Simulation summary

AlOs [Pm-3m, No. 221], Ag_Al center, element-rich limits at μ_i = μ_i(pure element) or where a vacancy formation energy reaches zero, other compounds neglected
functional: r²SCAN
remark: not checked against measurements
solution energy of Ag under Os-rich conditions, relative to bulk Ag: 2.85 eV
solution energy of Ag under Al-rich conditions, relative to bulk Ag: 3.74 eV

boundary diffusion of As in fcc Ir along the Σ11 (113)[1-10] symmetric tilt boundary
functional: RPBE
remark: the same calculation in r2SCAN missed its lab check
segregation energy from the energetically most favorable site in bulk iridium (negative if exothermic): -0.76 eV

baddeleyite-type hafnium oxide, Sc_Hf–S_O, charge 0, spin 1/2, on the O site with 3 Hf at a mean 2.08 Å, about C1 symmetry, nucleus: Hf with 6 O at 2.07 to 2.19 Å and 1 S at 2.44 Å, 2.44 Å from the atom with the most spin
functional: DD-PBE0 on HSE06 geometries
remark: this charge is never the stable one; the isotropic part lacks core polarization
¹⁷⁷Hf Fermi contact hyperfine interaction: -14.3 MHz
¹⁷⁷Hf dipolar HFC A_dip (A∥ = A_iso + 2A_dip): -0.66 MHz

fluorinated hexagonal La2O3(0001), with 15.0 F per nm², band of the antisymmetric La-O stretch of O bonded to three La (one mode per cell), 1.2 nm² cell
functional: PBEsol
remark: such values missed their lab check in r2SCAN+rVV10; one of several forms of this termination
ν̃_harm: 480 cm-1

ceria (CeO2), vanadium substituting for cerium
functional: r2SCAN with HSE06 band edges
remark: this method missed its lab check
highest stable charge state: 2 e
lowest stable defect charge state: -1 e

In2O3 in the Ia-3 structure with 1.04% substitution of O by Se (4.8×10²⁰ cm⁻³), periodic charge-neutral doping, pristine r2SCAN lattice constants, SOC not included
functional: TASK on r2SCAN geometries
remark: not checked against measurements
ratio of free-carrier concentration in the host bands to dopant concentration: 0.00

MgO (magnesium oxide), Ga_Mg center, spin-polarized, total moment 1 μB at charge state 0 and 0 μB at charge state -1
functional: DD-r2SCAN
remark: one charge is never the lowest (negative U); such values missed their lab check
vertical emission energy for radiative electron capture at charge state 0: 0.34 eV
vertical optical ionization energy, electron to the conduction band, initial charge state -1: 3.44 eV
vertical PL energy, valence band hole captured by the defect at q = -1: 5.18 eV
vertical optical ionization energy, hole to the valence band, initial charge state 0: 8.28 eV

β-gallium oxide [C2/m, No. 12], O_i center, spin-polarized, total moment 1 μB at charge state +1 and 0 μB at charge state 0
functional: DD-r2SCAN
remark: such barriers missed their lab check, and real ones can be far lower
classical thermal barrier for electron capture from the 1D configuration-coordinate model, starting charge state +1: 0.41 eV
Marcus-theory energy barrier to electron capture, initial charge +1: 0.42 eV

amorphous InGaZnO_x (In/Ga/Zn molar ratio 4/1/1), In atom (bonded to 5 O; to 6 O without the defect; 2.85 Å from the defect) at an O vacancy with one H 2.6 Å away (charge -1; as H on metal; the missing O was bonded to 3 In and 1 Zn; the metals nearest to the vacant site are Ga at 1.7 Å, In at 1.7 Å, In at 2.5 Å, In at 2.9 Å and Zn at 3.2 Å)
functional: HSE06 on r2SCAN geometries
remark: such values missed their lab check, which had only other elements; a learned potential made the glass; metals trap two of the electrons, and in HSE06 such forms are almost never as stable as charge +1
C_Q(¹¹⁵In): 301 MHz

clean wz-ZnO(10-10) surface, Si atom (in SiH3; bonded to 3 H, and to O of the surface) of reacted SiH4 (split into SiH3 (on O) and H (on Zn)), adsorbate coverage of 0.75 per nm²
functional: r2SCAN on r2SCAN+rVV10 geometries
remark: other products may be lower
ground-state Bader charge of Si: 2.76 e
Si Bader charge (core-hole state, incl. hole charge): 2.13 e
ΔN_Bader of the adsorbate (core-hole state minus ground state, overestimates charge transfer): 0.41

AlN (aluminum nitride), v_Al–Ge_Al, charge +1, spin 3/2, about Cs symmetry, nucleus: N with 3 Al at 1.88 to 1.89 Å, with the most spin, mean of 2 alike
functional: r2SCAN on HSE06 geometries
¹⁴N nuclear quadrupole coupling constant: 5.29 MHz
spin density integrated over the atom's Voronoi cell: 0.795 electrons

transfer of one chlorine atom from Al(CH3)2Cl* to the surface, leaving Al(CH3)2*, on NiAl(110) (Al/Ni-terminated, 3.2 preadsorbed PF3/nm²), 0.94 nm² surface supercell
functional: harmonic transition-state theory on optB88-vdW//rev-vdW-DF2
remark: the same calculation in rev-vdW-DF2 missed its lab check on clean surfaces' barriers; no saddle was found on the path; may be too fast, as any rise to the separated fragments isn't counted
log₁₀ of the reaction probability per gas-surface collision at 300 °C, without blocking by the layer: -0.1

the reaction Ru(C6H6)(chd)* → Ru(cyclo[CCHCHCHCHCH])(chd)* + H* on Al-terminated RuAl(100) precovered with 22.3 Ru per nm², 1.61 nm² cell, chd: 1,3-cyclohexadiene
functional: harmonic transition-state theory on RPBE//rev-vdW-DF2
remark: the surface itself rearranges; an adsorbate's ring lies on the surface, and has nearly left its metal; it may split as it lands; the barrier may be far too high, as the path may not begin at the reactant's lowest pose; the program warned about an electronic state; the search may have missed a lower arrangement of the layer; a lower path, on which other bonds change too, may exist; the barrier may be too low, as DFT didn't follow the whole path; may be too fast, as any rise to the separated fragments isn't counted
decadic logarithm of the forward rate coefficient in s⁻¹ at 200 °C: -1.1
decadic logarithm of the forward rate coefficient in s⁻¹ at 300 °C: 1.4
decadic logarithm of the forward rate coefficient in s⁻¹ at 400 °C: 3.1

(101) surface of α-cristobalite SiO2 with a single-silanol density of 4.9 nm⁻², C atom (in C6H19AlHfN3O2; bonded to 3 H and N; one of 6 alike) of the adsorbed product of the step Al-O-H* + Hf(NMe2)4 → Al-O-Hf(NMe2)3* + HNMe2 (earlier: AlMe3 monomer binds at O-H and loses Me as CH4, then H2O replaces the grafted group's Me with OH, releasing CH4 (twice)), adsorbate coverage of 0.61 per nm²
functional: r2SCAN ΔSCF on r2SCAN+rVV10 geometries
remark: not checked against measurements; the product may have lower forms
core-level shift of C 1s, referenced to C bonded to 3 H and N in isolated Hf(NMe2)4, mean of 8 such atoms: -0.04 eV
ground-state (initial-state) contribution to the C 1s binding-energy shift relative to C bonded to 3 H and N in gaseous Hf(NMe2)4, averaged over 8 such atoms: 0.52 eV
screening contribution to the C 1s CLS relative to gas-phase TDMAHf (C bonded to 3 H and N, averaged over 8 such atoms): -0.56 eV

gaseous YCp2, name: bis(cyclopentadienyl)yttrium
functional: ωB97M-V//ωB97X-D3(BJ)
remark: spin-contaminated
Y 4d AO contribution to the excess-electron MO (optimized anion): 20 %
added-electron orbital character not attributable to occupied free-atom shells (geometry-optimized anion): 25 %
rms radius of the added electron's orbital at the anion equilibrium geometry: 3.1 Å

Ge(100)-(2×1):H with one H per dimer atom, etch step (*Ge)GeF3 → *GeF + GeF2(g) (GeF2 leaving; once the site has reacted with 2 HF), 1.28 nm² supercell
functional: r2SCAN+rVV10
remark: may include the relief of strain in an etched pit
shift in the out-of-plane dipole per cell relative to the pre-step surface (positive toward vacuum, after reaction and loss of any volatile product): 0.29 e Å

the reaction AlH(CH3)2* → Al(CH3)2* + H* on Al-terminated θ-CuAl2(001) precovered with 6.8 I per nm², 1.46 nm² cell
functional: rev-vdW-DF2
remark: this method missed its lab check on clean surfaces' barriers; the surface itself rearranges; an adsorbed state may be short-lived; the layer rearranges into a higher form than its reference, and a lower one may exist
E_TS − E_IS, with the adsorbed reactant as initial state: 0.73 eV

Si(100)-2×1 slab with one OH on every dimer atom on one side of the row and one H on every dimer atom on the other, reaction O-H* + O-SiH2(NEt2)* → (O)2SiH2* + HNEt2 (later ligand exchange; following O-H* + SiH2(NEt2)2 → O-SiH2(NEt2)* + HNEt2; the grafted Si is bonded to one O of the surface), 1.18 nm² surface cell
functional: r2SCAN+rVV10
remark: its k-points omit Γ, so the gap may be too wide; may be largely strain
slab HOMO energy vs. vacuum after reaction (any gas-phase product removed): -5.13 eV
lowest unoccupied orbital energy of the slab on the vacuum scale after the step, once any gaseous product has left: -3.57 eV

MgZnSe2 [P-4m2], Ag on Mg's site, an ordered alloy
functional: DD-RSH-CAM
nearest-neighbor Ag-Se distance (charge state +2): 2.46 Å
Δr(Ag) from the lattice site, q = +2: 0.84 Å
nearest-neighbor Ag-Se distance (charge state +1): 2.58 Å
Δr(Ag) from the lattice site, q = +1: 0.01 Å
nearest-neighbor Ag-Se distance (charge state 0): 2.59 Å
Δr(Ag) from the lattice site, q = 0: 0.02 Å

W_Hf defect near the interface between amorphous HfO2 and the amorphous SiO2 beneath it, d = 0.3 Å from interface 2 into a-HfO2, local coordination 7 × O
functional: HISS
remark: one site in one model; not converged with the cell's size; the same calculation in HSE06 missed its lab check
(+2/+1) charge transition level above the VBM of amorphous HfO2: 2.87 eV
(+1/0) charge transition level above the VBM of amorphous HfO2: 3.62 eV

hydrogen-terminated diamond (111) surface with one H on each surface C, band of the antisymmetric N-C stretch of CH3 bonded to N (mixed with the rock of CH3 bonded to N; 3 modes per cell) at the reacting site after the step C-H* + Hf(NMe2)4 → C-Hf(NMe2)3* + HNMe2, 0.9 nm² supercell
functional: PBEsol
remark: not checked against measurements; the product may have lower forms; rough, from few k-points
absolute IR intensity A per cell (E ∥ surface, both directions summed): 160 km/mol

rutile GeO2, clean (110) surface, ordered monolayer of the sulfonic acid C6H6O3S (R-SO3H → RSO3* + H*, R = phenyl, H* on a surface anion), areal density 2.8 nm⁻², 1-molecule supercell
functional: rev-vdW-DF2
remark: this kind of calculation missed its lab check; sensitive to the slab's thickness
z_max(molecules) − z_max(uncoated surface), excluding H atoms: 4.6 Å

H2(a) → 2 H(a) step on a Ni2Al3(10-11) slab with Al termination
functional: rev-vdW-DF2
d_TS(H–H) of the breaking bond: 0.92 Å
transition-state imaginary-mode wavenumber with immobile slab atoms, sign dropped: 242 cm-1
Q_ads^TS (Bader, net): -0.53 e
ZPE difference between transition state and initial state: -0.04 eV

underdense amorphous InGaZnO4 of density 5.53 g/cm³, O atom (neighbours Ga at 1.84 Å (which has 4 O), Zn at 1.92 Å (4 O), In at 2.07 Å (5 O)), non-defective cell, melt-quench realization 8, spectrum broadened by 1 eV, photon energies calibrated using the experimental ZnO peak
functional: LAK with a full core hole on r2SCAN geometries
remark: not checked against measurements; a learned potential made the glass
peak photoabsorption cross section in the single-peaked O K-edge spectrum: 1.43 Mb

clean (100) surface of TiN, reaction SiH2I2 → SiH2I* + I* (dissociative adsorption), surface cell area 1.16 nm²
functional: transition-state theory on RPBE//r2SCAN+rVV10
remark: r2SCAN+rVV10 missed its lab check on barriers; a barrierless path may exist; its electronic state is in doubt
log10 k (s⁻¹) for barrier crossing from the adsorbed state, 100 °C: 9.8
log10 k (s⁻¹) for barrier crossing from the adsorbed state, 200 °C: 10.3
log10 k (s⁻¹) for barrier crossing from the adsorbed state, 300 °C: 10.6
log10 k (s⁻¹) for barrier crossing from the adsorbed state, 400 °C: 10.9

tin substituting for indium together with added hydrogen near the amorphous HfO2/amorphous In3GaZn2O8 interface, depth in a-In3GaZn2O8 = 1.5 Å, relative to interface 1
functional: HISS
remark: one site in one model; its depth differs with its charge; not checked against measurements
binding energy of H relative to a free H atom (positive if bound), charge state +1 before and after binding: 2.50 eV
energy required to remove the H atom to a free atom, with the Fermi level at the CBM of amorphous In3GaZn2O8: 2.90 eV

amorphous In-Zn oxide (In:Zn = 2:1), O atom (neighbours In at 2.08 Å (which has 5 O), In at 2.23 Å (6 O), In at 2.24 Å (5 O), In at 2.28 Å (6 O)), defect-free, quenched sample 3, 1 eV broadening, energy scale calibrated to ZnO's measured peak
functional: r2SCAN with half a core hole
remark: not checked against measurements; a learned potential made the glass
O K-edge absorption intensity at the top of peak 1 of 4 (as a cross section): 1.38 Mb
peak absorption cross section at the oxygen K edge (2nd peak out of 4): 0.56 Mb
O K-edge XANES peak cross-section (peak 3 of 4): 0.96 Mb
maximum cross-section of the 4th of 4 peaks in the O K-edge absorption spectrum: 0.51 Mb

Si(110) surface with its remaining dangling bonds terminated by H, reaction F* + H* → HF(g) (recombinative desorption) at two top atoms that face each other across a trough (Ge-F and Ge-H), surface cell area 1.25 nm²
functional: RPBE//r2SCAN+rVV10
remark: not checked against measurements
E_rxn to fully separated products: 1.70 eV
ΔE_rxn (adsorbed products, before desorption): 1.66 eV
desorption energy of the gas-phase product: 0.04 eV

formation of W(HCOO)(OH)Cl4 from WOCl4 and HCOOH via gas-phase addition
functional: transition-state theory with Eckart tunneling on PBE0-D3(BJ)//ωB97X-D3(BJ)
remark: not checked against measurements; may be far slower at low pressure
log₁₀ of the second-order rate constant (cm³ molecule⁻¹ s⁻¹) in the infinite-pressure limit at 100 °C: -21.0
log₁₀ of the second-order rate constant (cm³ molecule⁻¹ s⁻¹) in the infinite-pressure limit at 200 °C: -19.5
log₁₀ of the second-order rate constant (cm³ molecule⁻¹ s⁻¹) in the infinite-pressure limit at 300 °C: -18.5
log₁₀ of the second-order rate constant (cm³ molecule⁻¹ s⁻¹) in the infinite-pressure limit at 400 °C: -17.8

amorphous In-Zn oxide (In:Zn = 1:5), O atom (bonded to 4 Zn; 3.44 Å from the defect) at interstitial H (charge -1; as a hydroxyl; nearest metals Zn at 2.4 Å, Zn at 2.5 Å, Zn at 2.7 Å, Zn at 2.8 Å and Zn at 2.8 Å)
functional: r²SCAN
remark: such values missed their lab check; a learned potential made the glass; it may ionize in a larger cell; metals trap two of the electrons, and in HSE06 such forms are almost never as stable as charge +1
C_Q(¹⁷O): -1.41 MHz
EFG asymmetry parameter η: 0.65

amorphous In-Ga-Zn oxide (In:Ga:Zn = 5:1:6), Zn atom (bonded to 4 O; 3.97 Å from the defect) at an O vacancy with one H 3.7 Å away (charge -1; as H on metal; the missing O was bonded to 2 In and 2 Zn; the metals nearest to the vacant site are Zn at 1.8 Å, In at 2.0 Å, Zn at 2.3 Å, In at 2.7 Å and In at 3.4 Å)
functional: HSE06 on r2SCAN geometries
remark: such values missed their lab check; a learned potential made the glass; it may ionize in a larger cell; metals trap two of the electrons, and in HSE06 such forms are almost never as stable as charge +1
C_Q(⁶⁷Zn): -23.7 MHz

amorphous form of In2O3, O atom (bonded to 4 In; 3.10 Å from the defect) at interstitial H (charge +1; as a hydroxyl; nearest metals In at 2.4 Å, In at 2.7 Å, In at 2.7 Å, In at 2.8 Å and In at 2.8 Å)
functional: LAK on r2SCAN geometries
remark: such values missed their lab check; a learned potential made the glass
C_Q(¹⁷O): 2.02 MHz